{"formula": "amorphous InGaZnO4 generated with a cooling rate of 3 K/ps", "case": "O atom (bonded to 1 Ga and 3 Zn; 2.79 Å from the defect) at an O vacancy holding one H (charge +1; as H on metal; the missing O was bonded to 2 Ga and 1 Zn; nearest metals Ga at 1.8 Å, Ga at 2.0 Å, Zn at 2.7 Å, Zn at 2.9 Å and Zn at 3.2 Å)", "xc": "DFT (r2SCAN)", "remark": "such values missed their lab check; a learned potential made the glass", "electric quadrupole coupling constant C_Q of the O-17 nucleus [MHz]": 2.54, "quadrupole asymmetry parameter η": 0.67}
{"formula": "HF2⁻-mediated Si–O bond breaking with NH4⁺ participation in the SiO2 model compound SiF3-OSiH3 in water", "case": "3 further explicit waters, etchant at 1 mol/L, its parts already together, associative path", "xc": "ωB97M-V/SMD//B3LYP-D4", "remark": "this method missed its lab check", "ΔG‡ component at 25 °C from the electronic energy in vacuum [kJ/mol]": -47.0, "implicit solvation term in ΔG‡ (25 °C) [kJ/mol]": 9.9, "ZPE contribution to ΔG‡ at 25 °C [kJ/mol]": 6.0, "ΔH‡_thermal (25 °C, excl. ZPE) [kJ/mol]": 1.2, "−TΔS‡ at 25 °C [kJ/mol]": 50.9}